Compound & System & Theory & Remark & Result \\
\hline
Ge(100)-2×1 with the dangling bond of every dimer atom saturated by one F & etch step (*Ge)2(*GeF)GeF + NH3(g) → (*Ge)2(*GeF)Ge(NH2) + HF(g) (NH3 replacing F), supercell cross-section 1.28 nm² & transition-state theory on RPBE//r2SCAN+rVV10 & r2SCAN+rVV10 missed its lab check on barriers; a lower path may exist; the products lie above the transition state & log₁₀ of the barrier-crossing rate (s⁻¹ per free site) from the gas phase at 600 °C and 1 Torr 1.1; log₁₀ of the surface reaction rate constant k (s⁻¹) from the adsorbed state at 25 °C 6.8; log₁₀ of the surface reaction rate constant k (s⁻¹) from the adsorbed state at 250 °C 9.1 \\
α-SiO$_2$ (cristobalite) (101) functionalized with 4.9 NH$_2$ groups per nm² & etch step (*O)3Si(NH2) + HCl(g) → (*O)3SiCl + NH3(g) (HCl replacing NH2), supercell cross-section 1.63 nm² & transition-state theory on HSE06-D3(BJ)//r2SCAN+rVV10 with a ωB97M-V cluster correction & r2SCAN+rVV10 missed its lab check on barriers; a higher saddle may lie on the way; a lower path may exist; the saddle covers only a later part of the step; the surface is metastable, as it has a lower form & log₁₀ of the barrier-crossing rate (s⁻¹ per free site) from the gas phase at 25 °C and 1 Torr -7.9; log₁₀ of the barrier-crossing rate (s⁻¹ per free site) from the gas phase at 250 °C and 1 Torr -3.3; log₁₀ of the barrier-crossing rate (s⁻¹ per free site) from the gas phase at 600 °C and 1 Torr -0.9 \\
Si(100)-(2×1), with one H on each dimer atom & etch step (*Si)2(*SiH)Si• + HCl(g) → (*Si)2(*SiH)SiCl + H(g) (the dangling bond taking Cl from HCl), 1.18 nm² cell & transition-state theory on rev-vdW-DF2//r2SCAN+rVV10 & r2SCAN+rVV10 missed its lab check on barriers; semilocal DFT tends to lower or remove radicals' barriers & log₁₀ of the barrier-crossing rate (s⁻¹ per free site) from the gas phase at 25 °C and 1 Torr -2.8; log₁₀ of the barrier-crossing rate (s⁻¹ per free site) from the gas phase at 250 °C and 1 Torr 0.1; log₁₀ of the barrier-crossing rate (s⁻¹ per free site) from the gas phase at 600 °C and 1 Torr 1.9; log₁₀ of the surface reaction rate constant k (s⁻¹) from the adsorbed state at 25 °C 2.3; log₁₀ of the surface reaction rate constant k (s⁻¹) from the adsorbed state at 250 °C 6.9; log₁₀ of the surface reaction rate constant k (s⁻¹) from the adsorbed state at 600 °C 9.4 \\